At the RPA@r2SCAN level, Pt2Mo-type VNi2 shows a heat of formation of -0.2 eV/atom.